DFT results

- Ge, vacancy–H complex (Va_Ge–H_i), at the measured lattice, charge -2, spin 1/2, about Cs symmetry, nucleus: Ge with 4 Ge at 2.46 to 2.52 Å, 4.47 Å from the atom with the most spin, mean of 2 alike: DD-PBE0 on HSE06 geometries (remark: probably depends on the cell's size; sensitive to the k-mesh; the isotropic part lacks core polarization) ⁷³Ge isotropic HF parameter a -5.10 MHz, ⁷³Ge axial hyperfine parameter b (defined by A∥ = a + 2b) -0.80 MHz